- the aqueous reaction CH3C(O)OOH + GeF2(OH)(GeH3) → CH3COOH + GeF2(OH)(OGeH3), undissociated molecules at 1 mol/L in pure water, no explicit solvent: ωB97M-V/C-PCM//B3LYP-D4 (remark: checked against only a few measurements) Δ_rG(25 °C) -345.6 kJ mol⁻¹